Computed values

[HSE06 (partly with r2SCAN force constants) + T-matrix and Boltzmann transport] 3C-SiC [F-43m], Mo on C's site, charge +2, Mo relaxed off the site, no free-carrier scattering, 1e20 defects/cm³ (remark: the same calculation in r2SCAN missed its lab check on dopants that give free carriers; the defect's scattering is probably a little low; from a small supercell, whose images affect the defect strongly): mean phonon-defect scattering rate τ⁻¹ at 2 THz from the force-constant perturbation VK alone = 0.51 ns⁻¹, mean phonon-defect scattering rate τ⁻¹ at 3 THz from the force-constant perturbation VK alone = 3.9 ns⁻¹, mean phonon-defect scattering rate τ⁻¹ at 4 THz from the force-constant perturbation VK alone = 34 ns⁻¹, mean phonon-defect scattering rate τ⁻¹ at 6 THz from the force-constant perturbation VK alone = 140 ns⁻¹, mean phonon-defect scattering rate τ⁻¹ at 8 THz from the force-constant perturbation VK alone = 160 ns⁻¹, mean phonon-defect scattering rate τ⁻¹ at 12 THz from the force-constant perturbation VK alone = 130 ns⁻¹